LiI (space group Fm-3m) / PBE / computed smallest direct gap: 4.265 eV; vs experiment: band gap 6.0 eV
Si2CGe (space group P3m1), Si-site Ga (Ga_Si) (next to 1 Ge and 3 Si), 5.56% Ga substitution / GFN1-xTB (tight binding) / density of states within about 0.4 eV of the Fermi level: 0.208 states/eV per atom
tantalum molybdenum sulfide (TaMoS4) (space group C2/m) / PBE+D3(BJ) / mean spacing of the layers: 5.963 Å
W2S3Se (space group Cm), free-standing 2D crystal, layer count 1 / HSE06 / computed smallest direct gap: 2.424 eV